Simulation summary

1. In3AlMg2Y6 (I4mm): r²SCAN-L calculated band gap 0.00 eV
2. Mg2Cd3S5 (R-3m), +2% biaxial strain in the (10-10) plane, other dimensions held: HSE06 hybrid DFT calculated band gap 1.92 eV
3. Bi2Mg4AsPO12 (Amm2), at 3 GPa: M06-SX calculated band gap 5.41 eV
4. PbZnAg2Te4 (I-42m), at 4 GPa: HSE06 hybrid DFT calculated band gap 0.00 eV
5. BaSrNi4 (Immm): HISS calculated band gap 0.00 eV
6. LaLu2In3 (P4/mmm): DFT (PBEsol) calculated band gap 0.00 eV
7. CsSiO6I (P312): mBEEF calculated band gap 3.45 eV
8. Ga4PNSb2 (Amm2): r²SCAN+SOC calculated band gap 0.00 eV
9. GaSnCsF6 (P1): HSE06 hybrid DFT (remark: doubtful: this method may have relaxed the cell to another structure than the given one) calculated band gap 5.55 eV
10. LaPdGaSi (R3m): HISS calculated band gap 0.00 eV
11. YTiPt (P4/nmm), on the lattice of YScPt: rMS-RPBEl calculated band gap 0.00 eV
12. HfK2Cl2I4 (C2/m), +2.4% uniaxial strain along [001], other dimensions held: RS-DDH calculated band gap 4.12 eV